Task: estimate the r²SCAN+rVV10 result for cesium thallium cadmium chloride (CsTlCdCl6) (space group No. 149).
Answer: volume 33.8 Å³/atom